Calculated properties

m-HfO2, vanadium on the hafnium site, charge -1, spin 1, about C1 symmetry, nucleus: Hf with 7 O at 2.04 to 2.25 Å, 3.4 Å from the atom with the most spin
functional: HSE06
net spin on the atom (in its Voronoi cell): 0.001 electrons